First-principles data

Q: What does r2SCAN+rVV10 give for a neutral cobalt antisite on the silicon site in Sr₂RhCoSi₂ [P4̄m2, No. 115] (24-atom cell, from the pure elements)?
A: The E_form is 3.1 eV.

Task: estimate the HSE06+D3(BJ) result for Sb substituting for Te in Ti3S5Te [P3m1] (1 in 4).
Answer: DOS within ~0.4 eV of EF 0.222 states/eV per atom